| Compound | Symmetry | Case | Theory | Remark | Result |
|---|---|---|---|---|---|
| Ga4Al2P4SbAs | Cmmm, no. 65 | - | TPSS | doubtful: it includes the strain energy of another functional's geometry | formation enthalpy -0.03 eV/atom |
| Zr5Ge3 | Fmmm, no. 69 | point defect Si_Ge (9-fold site), 1 in 12 | GAM | - | electronic density of states near the Fermi level (within about 0.4 eV) 0.897 states/eV per atom |
| IrSb | P6_3/mmc, no. 194 | - | PBEsol | - | formation enthalpy -0.17 eV/atom |
| CaScAu4 | P4/mmm, no. 123 | (110) slab, 10.1 Å film | r2SCAN+rVV10+SOC | - | electronic density of states near the Fermi level (within about 0.2 eV) 0.539 states/eV per atom |
| CaCo2Si2 | I4/mmm, no. 139 | (100) slab, 5.8 Å film | r²SCAN | - | surface formation energy 1.98 J m-2 |
| Zn2Mo3O8 | P63mc | V substituting for Zn (4-fold site), 1 in 4 | PBEsol | doubtful: the moment doesn't fit the electron count, so bands are partly filled on this k-mesh | electronic density of states near the Fermi level (within about 0.4 eV) 0.251 states/eV per atom; spin polarization around the Fermi energy 30.36 %; total spin moment m_s of the cell 1.48 Bohr magnetons; largest atomic spin magnetic moment 1.317 Bohr magnetons |
| Pb2SnS2Se | P-3m1 | (11-20) surface, 8.4 Å film | HISS | doubtful: it includes the strain energy of another functional's geometry | surface formation energy 0.14 J m-2 |
| SrSn2Te3 | Pmc2_1, no. 26 | (110) slab, 4.0 Å film | r2SCAN+rVV10 | doubtful: it includes the strain energy of another functional's geometry | surface formation energy 0.33 J m-2 |
| TaWCr2 | Fm-3m, no. 225 | point defect Fe_Cr, 1 in 16 | OFR2 | - | electronic density of states near the Fermi level (within about 0.4 eV) 0.618 states/eV per atom |
| SrMgAg5 | - | (100) film, about 7 Å thick | PBEsol | - | electron work function 4.05 eV |
| CaAl2Te4 | P4/nbm, no. 125 | (100) slab, 12.0 Å film | PBEsol | - | electron affinity 3.92 eV |
| VMoNbS6 | Cm, no. 8 | - | r2SCAN+D3(BJ) | - | electronic density of states near the Fermi level (within about 0.2 eV) 0.355 states/eV per atom |
| PtPd3Te5Se3 | P1 | - | OFR2 | doubtful: it includes the strain energy of another functional's geometry | mixing enthalpy with respect to C2/m PtPd3Te8 and C2/m PtPd3Se8 5.776 meV/atom |
| Rb4Cd4O2SeS3 | P1, no. 1 | - | r²SCAN | - | formation enthalpy -1.18 eV/atom |
| In6Ga2TeSe7 | - | 2D sheet | BLYP | doubtful | valence band maximum below the vacuum level 5.52 eV |
| Pb6SSe3Te2 | C2/m | Cl substituting for Se (site 2 of 2), 11.1% Cl | r²SCAN | - | cell parameter a 7.684 Å; b lattice parameter 13.37 Å; c-axis lattice parameter 7.726 Å; mean distance between the dopant and its 6 nearest neighbours 3.226 Å; change in cell volume per atom 0.904 % |